Computed values

AlIr2O6 (aluminum iridium oxide) [P4_2/mnm, No. 136] / r2SCAN meta-GGA / formation energy -1.58 eV per atom